Within r2SCAN, Hf4Zr3N8 (C2/m) is found to have an interband contribution to ε2 at 0.5 eV of 11, an interband contribution to ε2 at 0.75 eV of 4.1, an interband contribution to ε2 at 1 eV of 2.0, an interband contribution to ε2 at 1.25 eV of 1.6, an interband contribution to ε2 at 1.5 eV of 3.1 and an interband contribution to ε2 at 2 eV of 2.7.

Within r2SCAN, LiAc2InS5 (Cmc21) is found to have an E_form of -1.91 eV per atom.

Within r2SCAN, Ti2Ir5Pt (Pbam) is found to have a mean Bader charge on titanium atoms of 1.65 e, a mean Bader charge on iridium atoms of -0.53 e and a mean Bader charge on platinum atoms of -0.65 e.

YMg2Ni2 (I4/mmm) was studied in r2SCAN, where its B0 equals 77 GPa.

Within r2SCAN, SrAu4In (F-43m) is found to have an E_form of -0.44 eV per atom.

Within HSE06, Rb3UF7 (Cm) is found to have a magnitude of the largest U magnetic moment within atomic spheres of 1.68 μ_B.

K4CdCl6 (R-3c) was studied in r2SCAN+rVV10, where its elastic shear modulus equals 12.0 GPa, its modulus of elasticity in tension equals 30.3 GPa, its Poisson's ratio σ equals 0.27, its ρ_calc equals 2.61 g cm⁻³, its bulk modulus B equals 21.5 GPa and its universal anisotropy equals 0.16. In experiments on it, the density is 2.655 g/cm³ (single crystal, 293 K, flotation).

Li6ZnGe2 (C2/m) was studied in HSE06, where its theoretical band gap equals 0.00 eV.